Computed values

rhombohedral Sc5AsSe4 in R-3m, #166 | r2SCAN meta-GGA | V/N: 20 Å3/atom
orthorhombic Al5Pd6 in Immm, #71, N in an interstitial position | r2SCAN meta-GGA (remark: with the framework broken) | binding energy E_b of one inserted N atom: -0.48 eV
hexagonal TiK2Si3O9 in P63/m, #176 | r2SCAN meta-GGA | total magnetic moment per atom: 0.0 Bohr magnetons per atom
orthorhombic Pt2Hf in Cmcm, #63 | r2SCAN meta-GGA | elongation of the Wulff shape: 1 | Wulff shape flatness: 1.21 | percentage area of the main crystallographic form in the equilibrium habit: 31.8 % | Wulff-averaged surface energy: 1.82 J m⁻² | formation energy of a 5 nm nanoparticle: -0.869 eV/atom | sphericity (Wulff construction): 0.95